Computed values

## bilayer of BiTeBr (Te-Bi-Br from the bottom) on BiTeBr (Br-Bi-Te from the bottom) in AcB BaC stacking, sites lettered from the bottom, anions in capitals
HSE06-D3(BJ) on r2SCAN+rVV10 geometries results
remark: not checked against measurements; sensitive to the layer spacing, which this method didn't relax
relative energy with respect to AcB CbA stacking: 157.14 meV per unit cell